Calculated properties

| compound | symmetry | case | functional | remark | PAW-sphere p spin population of the atom [electrons] |
|---|---|---|---|---|---|
| HfO2 | Pca2_1 | Si-for-Hf substitution next to H at an interstitial site, charge 0, spin 1/2, about C1 symmetry, nucleus: O with 1 Si at 1.64 Å and 2 Hf at 2.12 to 2.23 Å, 1.64 Å from the atom with the most spin | HSE06 | this charge is never the stable one; the electron may be partly the host's own | 0.024 |